Simulation summary

GaTaCGe (space group P3m1, trigonal), at 1.5 GPa
functional: r2SCAN
calculated band-gap energy: 0.0 eV

CaPdCoAs2 (space group P-4m2)
functional: PET-OMat-S (machine-learned potential)
E_form: -0.6 eV per atom